Computed values

## fluorite-type cobalt fluoride
r²SCAN+U results
average Bader volume of Co: 9.1 Å^3
average Bader volume of F: 10.9 Å^3

## NbNiCu in Immm
r2SCAN meta-GGA results
average Bader volume of Nb: 13.6 Å^3
average Bader volume of Ni: 13.1 Å^3
average Bader volume of Cu: 12.7 Å^3

## Ag5AuTe3 in C2/c
r2SCAN meta-GGA results
average Bader volume of Ag: 20.8 Å^3
average Bader volume of Au: 24.9 Å^3
average Bader volume of Te: 29.9 Å^3

## Mg₅ScLa₄ in P4/mmm
r2SCAN meta-GGA results
average Bader volume of La: 32.6 Å^3
average Bader volume of Sc: 20.8 Å^3
average Bader volume of Mg: 29.3 Å^3

## ScK₃Cl₆ in P2₁/c
r²SCAN+rVV10 results
average Bader volume of K: 21.1 Å^3
average Bader volume of Sc: 9.6 Å^3
average Bader volume of Cl: 32.9 Å^3

## SnCu₃La₂ in Fmmm
r2SCAN meta-GGA results
average Bader volume of La: 23.6 Å^3
average Bader volume of Cu: 20.5 Å^3
average Bader volume of Sn: 31.0 Å^3

## Al₂Ag₂Sr in I4/mmm
r2SCAN meta-GGA results
average Bader volume of Sr: 19.7 Å^3
average Bader volume of Ag: 27.9 Å^3
average Bader volume of Al: 17.9 Å^3

## SnSr₂Te₄ in Ama2
r²SCAN+rVV10 results
average Bader volume of Sr: 21.4 Å^3
average Bader volume of Sn: 23.8 Å^3
average Bader volume of Te: 47.5 Å^3

## V5Sb4 in I4/m
r2SCAN meta-GGA results
average Bader volume of V: 12.9 Å^3
average Bader volume of Sb: 30.0 Å^3

## AlNaP in C2/m
r2SCAN meta-GGA results
average Bader volume of Na: 10.2 Å^3
average Bader volume of Al: 12.9 Å^3
average Bader volume of P: 41.5 Å^3

## InScF₆ in R3̄
r2SCAN meta-GGA results
average Bader volume of Sc: 8.1 Å^3
average Bader volume of In: 11.1 Å^3
average Bader volume of F: 16.4 Å^3

## BiClF₈ in P1̄
r²SCAN+rVV10 results
average Bader volume of Bi: 11.7 Å^3
average Bader volume of Cl: 14.0 Å^3
average Bader volume of F: 14.8 Å^3

## Co₃ScGe₂ in C2/m
r2SCAN meta-GGA results
average Bader volume of Sc: 11.1 Å^3
average Bader volume of Co: 13.0 Å^3
average Bader volume of Ge: 16.9 Å^3

## barium manganese fluoride in I4₁/amd
r²SCAN+U results
average Bader volume of Ba: 24.3 Å^3
average Bader volume of Mn: 15.0 Å^3
average Bader volume of F: 18.9 Å^3

## GaCuTi₂ in P4/mmm
r2SCAN meta-GGA results
average Bader volume of Ti: 11.6 Å^3
average Bader volume of Cu: 17.4 Å^3
average Bader volume of Ga: 19.2 Å^3

## Na3Tl3PuI8 in R-3m
r²SCAN+U results
average Bader volume of Na: 10.7 Å^3
average Bader volume of Tl: 34.6 Å^3
average Bader volume of Pu: 26.5 Å^3
average Bader volume of I: 54.7 Å^3

## CuIn3Se5 in P1
r²SCAN+rVV10 results
average Bader volume of Cu: 15.6 Å^3
average Bader volume of In: 21.0 Å^3
average Bader volume of Se: 32.3 Å^3

## Ni₂SrSi₃ in Cmcm
r2SCAN meta-GGA results
average Bader volume of Sr: 17.3 Å^3
average Bader volume of Ni: 13.0 Å^3
average Bader volume of Si: 16.1 Å^3

## Sc3GaAl3 in Imm2
r2SCAN meta-GGA results
average Bader volume of Sc: 13.2 Å^3
average Bader volume of Ga: 26.9 Å^3
average Bader volume of Al: 22.4 Å^3

## HfTiCu4 in Cmmm
r2SCAN meta-GGA results
average Bader volume of Hf: 13.8 Å^3
average Bader volume of Ti: 11.0 Å^3
average Bader volume of Cu: 14.9 Å^3

## Zr3RuGa3Ge2 in P-62m
r2SCAN meta-GGA results
average Bader volume of Zr: 15.1 Å^3
average Bader volume of Ru: 19.9 Å^3
average Bader volume of Ga: 15.4 Å^3
average Bader volume of Ge: 22.1 Å^3

## NaHfO₅As in C2/c
r2SCAN meta-GGA results
average Bader volume of Na: 9.0 Å^3
average Bader volume of Hf: 10.0 Å^3
average Bader volume of As: 7.6 Å^3
average Bader volume of O: 16.1 Å^3

## Na₂MnU₂(C₂O₄)₆·4H₂O in P1̄
r²SCAN+U results
average Bader volume of Na: 9.4 Å^3
average Bader volume of Mn: 10.4 Å^3
average Bader volume of U: 15.7 Å^3
average Bader volume of H: 1.8 Å^3
average Bader volume of C: 5.0 Å^3
average Bader volume of O: 15.7 Å^3

## C₁₈H₂₆N₄O₁₂Zn in P1̄
r²SCAN+rVV10 results
average Bader volume of N: 12.0 Å^3
average Bader volume of H: 3.9 Å^3
average Bader volume of Zn: 9.3 Å^3
average Bader volume of C: 8.1 Å^3
average Bader volume of O: 17.0 Å^3